Simulation summary

r2SCAN gives CoYLa in Cm an electron occupation of the 3d subshell per cobalt atom of 7.8 and a cobalt 3d band centre (filled states only, Fermi level at zero) of -1.84 eV. r2SCAN predicts that PdCuGa in P3m1 has a modulus of rigidity (G) of 48.2 GPa, a Young's modulus E of 131 GPa, a Poisson's ratio ν of 0.36, a mass density of 9.73 g/cm^3, a bulk modulus (K) of 151 GPa and a universal anisotropy index (5G_V/G_R + K_V/K_R − 6) of 2.0. r2SCAN+rVV10 predicts that UY3Na4Te8 in R-3m has an electron mass m* in the basal (ab) plane of 0.44 mₑ and an electron effective mass m_e* along the c direction of 0.67 mₑ. r2SCAN predicts that TiNiRhPt in Pmmm has a Fermi-level DOS projected onto Ti 3d orbitals (per eV per Ti atom) of 0.18, a Fermi-level DOS projected onto Ni 3d orbitals (per eV per Ni atom) of 0.53, a Fermi-level DOS projected onto Rh 4d orbitals (per eV per Rh atom) of 0.37 and a Fermi-level DOS projected onto Pt 5d orbitals (per eV per Pt atom) of 0.22.